formula & system & functional & remark & result \\
\hline
breakdown of CCCCC already adsorbed on iridium (111) into CCCC* and adsorbed C & - & rev-vdW-DF2 & not checked against measurements & reaction energy relative to isolated adsorbed species, without coadsorbate interactions -0.15 eV \\
Ru(0001) with 8.9 O/nm² on the terrace & etch step *RuO + *O → RuO2(g) (the Ru is an adatom, and takes O from the terrace), surface unit cell of 1.01 nm² & RPBE//r2SCAN+rVV10 & not checked against measurements & reaction energy to the adsorbed products, before desorption -0.29 eV; E_rxn to the adsorbed product (lowest-energy configuration found) -0.56 eV \\